Calculated properties

Within r²SCAN, a (100)-oriented surface of HfAsP [P4/nmm] (10.7 Å thick layer) is found to have an E_vac − EF of 4.44 eV.